Simulation summary

the elementary step (CH₃)₂NNH₂* → CH₃N(CH₂)NH₂* + H* on PF₃-covered Rh(111) with 3.0 preadsorbed PF₃ per nm² (1.01 nm² cell) was studied in harmonic transition-state theory on RPBE//rev-vdW-DF2 (remark: the barrier may be too high, as the path starts above the reactants' lowest state; the layer rearranges into a higher form than its reference, and a lower one may exist; may be too fast, as any rise to the separated fragments isn't counted), where its log₁₀ of the forward rate constant kf (s⁻¹) at 200 °C equals 0.2, its log₁₀ of the forward rate constant kf (s⁻¹) at 300 °C equals 2.5 and its log₁₀ of the forward rate constant kf (s⁻¹) at 400 °C equals 4.2.

Within harmonic transition-state theory on RPBE//rev-vdW-DF2, the reaction RuCp2* → Ru(cyclo[CCHCHCHCH])(Cp)* + H* on Ru(10-15) precovered with 11.8 H per nm² (1.69 nm² cell) (remark: an adsorbate's ring lies on the surface, and has nearly left its metal; may be too fast, as any rise to the separated fragments isn't counted; the reactant is unbound in this method, so this means little) is found to have a log₁₀ of the forward rate constant kf (s⁻¹) at 200 °C of 8.6, a log₁₀ of the forward rate constant kf (s⁻¹) at 300 °C of 9.4 and a log₁₀ of the forward rate constant kf (s⁻¹) at 400 °C of 10.0.

Within harmonic transition-state theory on RPBE//rev-vdW-DF2, the reaction BH3* → BH2* + H* on Pt(111) (remark: the saddle is mainly another motion than the bond's breaking; further bonds break past the saddle) is found to have a log₁₀ of the forward rate constant kf (s⁻¹) at 200 °C of 13.0, a log₁₀ of the forward rate constant kf (s⁻¹) at 300 °C of 13.1, a log₁₀ of the forward rate constant kf (s⁻¹) at 400 °C of 13.1, a log₁₀(k_−1/s⁻¹), reverse step, per site with θ = 1 for each reacting adsorbate, T = 300 °C of 11.2 and a log10 of the reactive sticking coefficient at 300 °C of 0.0.

Si₃H₈(a) → SiH₃SiHSiH₃(a) + H(a) on Si-terminated NiSi₂(111) predosed to a coverage of 15.6 Ni atoms/nm² (1.15 nm² cell) was studied in harmonic transition-state theory on r²SCAN+rVV10//rev-vdW-DF2 (remark: the same calculation in rev-vdW-DF2 missed its lab check on clean surfaces' barriers; an adsorbate has partly split; it may split as it lands; the barrier may be far too high, as the path may not begin at the reactant's lowest pose), where its log₁₀ of the forward rate constant kf (s⁻¹) at 200 °C equals 7.3, its log₁₀ of the forward rate constant kf (s⁻¹) at 300 °C equals 8.4 and its log₁₀ of the forward rate constant kf (s⁻¹) at 400 °C equals 9.2.

the reaction CH3CNCH3* → CH3CNCH2* + H* on Ni/Si-terminated NiSi(010) (axes b < a < c) was studied in harmonic transition-state theory on rev-vdW-DF2 (remark: this method missed its lab check on barriers), where its log₁₀ of the forward rate constant kf (s⁻¹) at 200 °C equals 4.2, its log₁₀ of the forward rate constant kf (s⁻¹) at 300 °C equals 5.5, its log₁₀ of the forward rate constant kf (s⁻¹) at 400 °C equals 6.5 and its log₁₀(k_−1/s⁻¹), reverse step, per site with θ = 1 for each reacting adsorbate, T = 300 °C equals 6.9.

the reaction Ir(C2H4)2(Cp)* → Ir(C2H4)2* + (Cp)* on Ir(211) was studied in harmonic transition-state theory on optB88-vdW//rev-vdW-DF2 (remark: the same calculation in rev-vdW-DF2 missed its lab check on barriers; an adsorbate's ring lies on the surface, and has nearly left its metal; the saddle has no imaginary mode on a rigid slab; it probably has a faster way to split), where its log₁₀ of the forward rate constant kf (s⁻¹) at 200 °C equals 12.2, its log₁₀ of the forward rate constant kf (s⁻¹) at 300 °C equals 12.2 and its log₁₀ of the forward rate constant kf (s⁻¹) at 400 °C equals 12.3.

Within harmonic transition-state theory on r²SCAN+rVV10//rev-vdW-DF2, the reaction chd* → cyclo[CH2CHCHCHCHCH]* + H* on Mo(110) precovered with 2.3 (Cp) per nm² (1.75 nm² cell, chd: 1,3-cyclohexadiene) (remark: the same calculation in rev-vdW-DF2 missed its lab check on clean surfaces' barriers; may be too fast, as any rise to the separated fragments isn't counted) is found to have a log₁₀ of the forward rate constant kf (s⁻¹) at 200 °C of 12.0, a log₁₀ of the forward rate constant kf (s⁻¹) at 300 °C of 12.3 and a log₁₀ of the forward rate constant kf (s⁻¹) at 400 °C of 12.5.

*Si₂H₆ + *F → *SiH₃SiH₂ + *HF on tetragonal MoSi₂(112), Si-terminated, with 14.5 F/nm² preadsorbed (1.24 nm² cell) was studied in harmonic transition-state theory on r²SCAN+rVV10//rev-vdW-DF2 (remark: the same calculation in rev-vdW-DF2 missed its lab check on clean surfaces' barriers; the surface itself rearranges; the layer rearranges into a lower form than its reference; the layer has a lower arrangement that the search missed; the barrier may be too high, as the path starts above the reactants' lowest state; the layer rearranges into a higher form than its reference, and a lower one may exist; may include a further rebuilding of the surface), where its log10 k_fwd (s⁻¹ per site, unit coverages) at 200 °C equals -17.9, its log10 k_fwd (s⁻¹ per site, unit coverages) at 300 °C equals -12.6 and its log10 k_fwd (s⁻¹ per site, unit coverages) at 400 °C equals -8.9.

Within harmonic transition-state theory on r²SCAN+rVV10//rev-vdW-DF2, MoO₂Br₂(a) → MoO₂Br(a) + Br(a) on Si-terminated Mo₃Si(110) predosed to a coverage of 7.4 Cl atoms/nm² (1.35 nm² cell) (remark: the same calculation in rev-vdW-DF2 missed its lab check on clean surfaces' barriers; the layer rearranges into a higher form than its reference, and a lower one may exist; the barrier may be far too high, as the top wasn't joined to the reactant; no saddle, as the path falls straight to the products; may be too fast, as any rise to the separated fragments isn't counted) is found to have a log₁₀ of the forward rate constant kf (s⁻¹) at 200 °C of 4.4, a log₁₀ of the forward rate constant kf (s⁻¹) at 300 °C of 5.6, a log₁₀ of the forward rate constant kf (s⁻¹) at 400 °C of 6.5 and a log10 of the reactive sticking coefficient at 300 °C, neglecting site blocking by the layer of -0.2.

Within harmonic transition-state theory on r²SCAN+rVV10//rev-vdW-DF2, the reaction Ru(EtCp)2* → Ru(cyclo[C(CHCH3)CHCHCHCH])(EtCp)* + H* on Al-terminated RuAl(100) precovered with 6.2 CH3 per nm² (1.61 nm² cell) (remark: the same calculation in rev-vdW-DF2 missed its lab check on clean surfaces' barriers; may be too fast, as any rise to the separated fragments isn't counted) is found to have a log₁₀ of the forward rate constant kf (s⁻¹) at 200 °C of -5.5, a log₁₀ of the forward rate constant kf (s⁻¹) at 300 °C of -2.2, a log₁₀ of the forward rate constant kf (s⁻¹) at 400 °C of 0.1 and a log10 of the reactive sticking coefficient at 300 °C, neglecting site blocking by the layer of -12.5.

Within harmonic transition-state theory on r²SCAN+rVV10//rev-vdW-DF2, acac dissociation from adsorbed Al(acac)(CH₃) to Al(CH₃)* + acac* on Al-terminated NiAl(100) (acac: acetylacetonate) (remark: the same calculation in rev-vdW-DF2 missed its lab check on barriers) is found to have a log₁₀ of the forward rate constant kf (s⁻¹) at 200 °C of 1.4, a log₁₀ of the forward rate constant kf (s⁻¹) at 300 °C of 3.6, a log₁₀ of the forward rate constant kf (s⁻¹) at 400 °C of 5.2 and a log₁₀(k_−1/s⁻¹), reverse step, per site with θ = 1 for each reacting adsorbate, T = 300 °C of 5.1.

the reaction SiCl4* → SiCl3* + Cl* on Si-terminated TaSi2(10-12) precovered with 6.5 CH3 per nm² (1.53 nm² cell) was studied in harmonic transition-state theory on rev-vdW-DF2 (remark: this method missed its lab check on clean surfaces' barriers; the surface itself rearranges; the barrier may be too low, as DFT didn't follow the whole path; may be too fast, as any rise to the separated fragments isn't counted), where its log₁₀ of the forward rate constant kf (s⁻¹) at 200 °C equals 5.6, its log₁₀ of the forward rate constant kf (s⁻¹) at 300 °C equals 7.0, its log₁₀ of the forward rate constant kf (s⁻¹) at 400 °C equals 7.9 and its log10 of the reactive sticking coefficient at 300 °C, neglecting site blocking by the layer equals -6.0.

Within harmonic transition-state theory on optB88-vdW//rev-vdW-DF2, the reaction ScCp3* → Sc(cyclo[CCHCHCHCH])Cp2* + H* on Al/Sc-terminated Al3Sc(111) precovered with 2.5 (Cp) per nm² (2.03 nm² cell) (remark: the same calculation in rev-vdW-DF2 missed its lab check on clean surfaces' barriers; the surface itself rearranges; an adsorbed state may be short-lived; only an estimate, as no saddle converged; may be too fast, as any rise to the separated fragments isn't counted) is found to have a log₁₀ of the forward rate constant kf (s⁻¹) at 200 °C of 6.0, a log₁₀ of the forward rate constant kf (s⁻¹) at 300 °C of 7.3 and a log₁₀ of the forward rate constant kf (s⁻¹) at 400 °C of 8.3.

Al(CH₃CH(CH₂)CH₃)2Br* → Al(CH₃CH(CH₂)CH₃)2* + Br* on the Al-terminated D0₂₃ ZrAl₃(110) surface was studied in harmonic transition-state theory on r²SCAN+rVV10//rev-vdW-DF2 (remark: the same calculation in rev-vdW-DF2 missed its lab check on barriers; a lower path, on which other bonds change too, may exist), where its log₁₀ of the forward rate constant kf (s⁻¹) at 200 °C equals 10.2, its log₁₀ of the forward rate constant kf (s⁻¹) at 300 °C equals 10.6, its log₁₀ of the forward rate constant kf (s⁻¹) at 400 °C equals 10.9, its log₁₀(k_−1/s⁻¹), reverse step, per site with θ = 1 for each reacting adsorbate, T = 300 °C equals 8.9 and its log10 of the reactive sticking coefficient at 300 °C equals 0.0.

the elementary step Ta(CH₃OH)(CH₃O)₃N(ad) → Ta(CH₃O)₃N(ad) + CH₃OH(ad) on ε-TaN(101̄1) terminated by N atoms was studied in harmonic transition-state theory on RPBE//rev-vdW-DF2, where its log₁₀ of the forward rate constant kf (s⁻¹) at 200 °C equals 13.0, its log₁₀ of the forward rate constant kf (s⁻¹) at 300 °C equals 13.1, its log₁₀ of the forward rate constant kf (s⁻¹) at 400 °C equals 13.1 and its log₁₀(k_−1/s⁻¹), reverse step, per site with θ = 1 for each reacting adsorbate, T = 300 °C equals 3.7.

CoCl₂* dissociation to CoCl* and Cl* on the Co/Si-terminated CoSi(100) surface at a preadsorbed Co coverage of 20.5 nm⁻² (1.17 nm² cell) was studied in harmonic transition-state theory on RPBE//rev-vdW-DF2 (remark: it may split as it lands), where its log₁₀ of the forward rate constant kf (s⁻¹) at 200 °C equals 12.2, its log₁₀ of the forward rate constant kf (s⁻¹) at 300 °C equals 12.2 and its log₁₀ of the forward rate constant kf (s⁻¹) at 400 °C equals 12.3.